Calculated properties

Compound	Theory	Remark	Single-path hopping rate in the most favourable direction at 25 °C [s⁻¹]	Single-path hopping rate in the most favourable direction at 100 °C [s⁻¹]	Single-path hopping rate in the most favourable direction at 250 °C [s⁻¹]	Single-path hopping rate in the most favourable direction at 400 °C [s⁻¹]
a single Ag adatom on Cu(110) under 1.5% of biaxial tension	transition-state theory on r²SCAN+rVV10	not checked against measurements	4.1e+07	3.4e+08	3.9e+09	1.5e+10